Computed values

With r2SCAN, we obtain for In₁₂Sn₃Sb (No. 123) a reflectance at 450 nm of 85 %, a reflectance at 550 nm of 85 %, a reflectance at 633 nm of 84 % and a reflectance at 650 nm of 84 %. With r2SCAN, we obtain for BaMgPt₂Ga₂ (No. 164) a reflectance at 450 nm of 41 %, a reflectance at 550 nm of 59 %, a reflectance at 633 nm of 60 % and a reflectance at 650 nm of 62 %. Calculations on osmium (Os) (No. 194) with r2SCAN yield a reflectance at 450 nm of 63 %, a reflectance at 550 nm of 49 %, a reflectance at 633 nm of 51 % and a reflectance at 650 nm of 51 %. Calculations on InSb-IV (Cmcm) with r²SCAN+rVV10 yield a reflectance at 450 nm of 73 %, a reflectance at 550 nm of 72 %, a reflectance at 633 nm of 70 % and a reflectance at 650 nm of 69 %. Calculations on SrHfZrIr₂ (No. 119) with r2SCAN yield a reflectance at 450 nm of 42 %, a reflectance at 550 nm of 44 %, a reflectance at 633 nm of 43 % and a reflectance at 650 nm of 43 %. With r2SCAN, we obtain for Mg₉InSn₂ (No. 123) a reflectance at 450 nm of 75 %, a reflectance at 550 nm of 78 %, a reflectance at 633 nm of 75 % and a reflectance at 650 nm of 74 %. With r2SCAN, we obtain for CuAl₃ (No. 62) a reflectance at 450 nm of 80 %, a reflectance at 550 nm of 77 %, a reflectance at 633 nm of 78 % and a reflectance at 650 nm of 78 %. Calculations on Mg₂Au₉ (No. 12) with r2SCAN yield a reflectance at 450 nm of 47 %, a reflectance at 550 nm of 74 %, a reflectance at 633 nm of 82 % and a reflectance at 650 nm of 83 %. Calculations on Sc₂Cu₂P₃ (No. 12) with r2SCAN yield a reflectance at 450 nm of 44 %, a reflectance at 550 nm of 48 %, a reflectance at 633 nm of 50 % and a reflectance at 650 nm of 49 %. Calculations on Ni2Ga2Ge (P-3m1) with r2SCAN yield a reflectance at 450 nm of 49 %, a reflectance at 550 nm of 52 %, a reflectance at 633 nm of 56 % and a reflectance at 650 nm of 57 %. With r2SCAN, we obtain for Y₃Au₄Al₄ (No. 71) a reflectance at 450 nm of 49 %, a reflectance at 550 nm of 50 %, a reflectance at 633 nm of 51 % and a reflectance at 650 nm of 50 %. Calculations on Sr₂Pt₇Al₁₂ (No. 174) with r2SCAN yield a reflectance at 450 nm of 46 %, a reflectance at 550 nm of 53 %, a reflectance at 633 nm of 58 % and a reflectance at 650 nm of 58 %.